DFT results

MoGaO3 (R-3, no. 148); r2SCAN+U; magnetic moment per atom: 0.00 μ_B/atom
SnMoB (Cmcm, no. 63); DFT (r2SCAN); magnetic moment per atom: 0.00 μ_B/atom
LaTlO3 (P63cm, no. 185); DFT (r2SCAN); magnetic moment per atom: 0.00 μ_B/atom
Zr3Ta2Ga3C (P63/mcm); DFT (r2SCAN); magnetic moment per atom: 0.00 μ_B/atom
Ru2Nb9Mg2Na3 (P4/mmm, no. 123); DFT (r2SCAN); magnetic moment per atom: 0.00 μ_B/atom
IrAsSe (P21, no. 4); r2SCAN+rVV10; magnetic moment per atom: 0.00 μ_B/atom
NbO(PO4) (P4/n); DFT (r2SCAN); magnetic moment per atom: 0.00 μ_B/atom
Al2CCl2 (R-3m, no. 166); r2SCAN+rVV10; magnetic moment per atom: 0.00 μ_B/atom